First-principles data

PBEsol predicts that Se substituting for F in rutile MnF2 [P42/mnm] (1 in 16) (remark: doubtful) has a net spin moment of the cell of 0.157 μB and a largest spin moment on one atom of 4.538 μB.